Calculated properties

amorphous In-Zn oxide (In:Zn = 5:1), O atom (bonded to 3 In; 2.88 Å from the defect) at an O vacancy (charge +2; the missing O was bonded to 2 In and 1 Zn; nearest metals In at 1.9 Å, Zn at 2.0 Å, In at 2.2 Å, In at 3.0 Å and In at 3.2 Å) by r2SCAN (remark: not checked against measurements; a learned potential made the glass; the structure isn't a minimum in HSE06; without the cell's charged background, about 0.2 eV higher per unit of positive charge; with the core hole its sign may differ) => O 1s BE shift (initial state only) vs. mean O BE of the defect-free film -0.15 eV, initial-state oxygen 1s core-electron binding energy minus that of the same atom without the defect 0.20 eV
0°-aligned PtSe2-on-ZrS2 heterobilayer with AbC-BcA stacking order, stacking listed bottom to top, anions in uppercase, layers strained to a common in-plane lattice constant by rev-vdW-DF2 (remark: not checked against measurements; sensitive to the choice of valence shells) => relative stacking energy (AbC AbC taken as zero) 25.32 meV per unit cell, interlayer distance between facing atomic planes 3.046 Å
gaseous GeCl2(NMe2)⁺, singlet, cation of: dichloro(dimethylamido)germanium by ωB97X-D3(BJ) => distance from central Ge to ligand Cl 2.054 Å, d(Ge–N) 1.728 Å, Cl–Ge–Cl valence angle 118 deg, ∠Cl–Ge–N 121 deg
aqueous conversion of [In(C2O4)(OH)(H2O)3] (octahedral, singlet, ligand bound by 2 carboxyl O) to [In(C2O4)(OH)(H2O)4] (capped trigonal prismatic, singlet, ligand bound by 2 carboxyl O), balanced by liquid water; ligand, in any protonation state: oxalate by ωB97M-V/SMD//B3LYP-D4 with 12 explicit outer waters and a learned potential's vibrations (remark: not checked against measurements; unsure by about 10 kJ/mol; a structure keeps a stray imaginary mode) => standard Gibbs free energy change at 25 °C 14.0 kJ mol⁻¹
α-cristobalite SiO2(101) surface with a single-silanol density of 4.9 nm⁻², reaction O-TaCl4* + BH3 → O-TaHCl3* + BH2Cl (ligand swap with a co-reactant; following O-H* + TaCl5 → O-TaCl4* + HCl; the grafted Ta is bonded to one O and one OH of the surface), cell cross-section 1.63 nm² parallel to the surface by rev-vdW-DF2//r2SCAN+rVV10 (remark: not checked against measurements; the saddle may be that of another motion) => activation barrier from the adsorbed state 1.12 eV, transition-state energy relative to the separated reactants 0.28 eV, E_a,rev (from adsorbed products) 0.40 eV, ΔE‡_overall, largest rise from any state to a subsequent one, desorption step included 1.32 eV
gaseous AlMe2(NH2), name: amidodimethylaluminium by ωB97M-V//ωB97X-D3(BJ) (remark: not checked against measurements) => adiabatic ionisation potential (AIP) 8.97 eV
C [Fd-3m], interstitial Na by HSE06 (remark: the carriers may be the host's own; a lower state may be missing; the host's gap may be too narrow; this method missed its lab check) => trap level E_t − E_v (+/0) 3.90 eV, trap depth E_c − E_t (+/0) 1.40 eV
RuAl [Pm-3m], Nb on Ru's site by RPBE (remark: not checked against measurements) => defect formation energy relative to the lowest-energy Nb site at the Ru-rich limit where a native defect becomes spontaneous 2.77 eV, defect formation energy relative to the lowest-energy Nb site at the Al-rich limit where a native defect becomes spontaneous 0.69 eV, ΔE_f relative to the most stable Nb site (midpoint chemical potentials) 1.73 eV
gas-phase DEA reaction C2F5 + e⁻ → C2F4 + F⁻, parent molecule: pentafluoroethyl radical by CCSD(T)//ωB97X-D3(BJ) (remark: not checked against measurements) => thermochemical threshold at 0 K -0.24 eV
the reaction N2* → 2 N* on Rh(111) precovered with 9.9 O per nm², 1.01 nm² cell by r2SCAN+rVV10//rev-vdW-DF2 (remark: the same calculation in rev-vdW-DF2 missed its lab check on clean surfaces' barriers; the barrier may be too high, as the path starts above the reactants' lowest state; the layer rearranges into a higher form than its reference, and a lower one may exist; the search may have missed a lower arrangement of the layer; the slab's lower magnetic state isn't used; it binds differently on the clean surface) => transition-state energy relative to that on the clean surface, both referenced to the gas phase 2.08 eV
the aqueous cleavage of the Si-Si bond of Si(SiH3)2(OH)-SiH3 (a cluster model of silicon) by F⁻, no further explicit waters, etchant at 1 mol/L, associative path by ωB97M-V/C-PCM//B3LYP-D4 (remark: this method missed its lab check; the change with temperature is unreliable; with so few waters the separated reactants lie too high, so the etchant seems too reactive) => per-bond log10 TST rate (rate in s⁻¹) for 1 M etchant at T = 80 °C 8.9
CH3CHO adsorbed on Ru(10-15) by optB88-vdW//rev-vdW-DF2 (remark: the same calculation in rev-vdW-DF2 missed its lab check on binding energies) => G_ads (harmonic), 10 Pa, 200 °C -0.39 eV, G_ads (harmonic), 10 Pa, 300 °C -0.12 eV, G_ads (harmonic), 10 Pa, 400 °C 0.15 eV
the gas-phase dissociative electron attachment e⁻ + Mo(O)MeCl → Mo(O)Me⁻ + Cl by ωB97M-V//ωB97X-D3(BJ) (remark: not checked against measurements; a ground state's spin is unsure) => thermochemical threshold at 0 K 3.59 eV
clean c-TaN(100) with a distorted structure, N atom (in N2; bonded to N) of reacted N2O (split into N2 (on Ta) and O (on Ta)), surface concentration Γ = 0.65 nm⁻² by PBEsol ΔSCF on r2SCAN+rVV10 geometries (remark: its lab check passed, but had no case like this; the thin slab distorts; the surface is metastable, as it has a lower form; the slab is probably too thin, so it may be 0.4 eV off; other products may be lower) => E_B(N 1s) (E_F = 0, calibrated to one experimental line) 399.16 eV, ΔBE(N 1s) vs. the substrate peak 0.52 eV
the gas-phase dissociative ionization e⁻ + IrMeCl3 → IrMeCl2 + Cl⁺ + 2 e⁻ by CCSD(T)//ωB97X-D3(BJ) (remark: not checked against measurements) => thermochemical threshold at 0 K 15.20 eV
beta-Si3N4, (B_{Si}–V_{N}) defect complex, charge -1, spin 1/2, on the N site with 3 Si at a mean 1.73 Å, about Cs symmetry, nucleus: N with 3 Si at 1.70 to 1.83 Å, 1.83 Å from the atom with the most spin by r2SCAN on HSE06 geometries (remark: this charge is never the stable one; in a test radical the isotropic part was over 25% off the all-electron value) => isotropic part of the nitrogen-14 hyperfine tensor 60.1 MHz, b(¹⁴N) in A∥ = a + 2b 3.32 MHz